Compound; Symmetry; Functional; Remark; Highest phonon wavenumber at q = 0 (without LO–TO splitting) [1/cm]
KTaB2O6; Pmn21; DFT (r2SCAN); without LO-TO splitting; 1519
RbTlI4; I4mm; DFT (r2SCAN); without LO-TO splitting; 159
CsMoO2F3; Imma; hybrid DFT (HSE06); without LO-TO splitting; 1048
Na5Sr4Nb7O24; R3; DFT (r2SCAN); without LO-TO splitting; 893